An interstitial molybdenum atom in 4H-silicon carbide in P63mc was studied in DD-RSH-CAM (remark: a lower state may be missing; this method missed its lab check), where its most positive thermodynamically stable charge state equals 3 e and its q_min (lowest stable charge state) equals 0.00 e.
Within HSE, antimony on the germanium site in rhombohedral germanium monotelluride (remark: a further charge may be stable; this method missed its lab check) is found to have a most positive thermodynamically stable charge state of 1 e and a q_min (lowest stable charge state) of 0.00 e.
Magnesium on the hafnium site in t-hafnia was studied in r2SCAN with HSE06 band edges (remark: a further charge may be stable), where its most positive thermodynamically stable charge state equals 2 e and its q_min (lowest stable charge state) equals -2 e.
An interstitial lithium atom in gallium(III) arsenide was studied in DD-RSH-CAM (remark: a lower state may be missing; this method missed its lab check), where its most positive thermodynamically stable charge state equals 1 e and its q_min (lowest stable charge state) equals 0.00 e.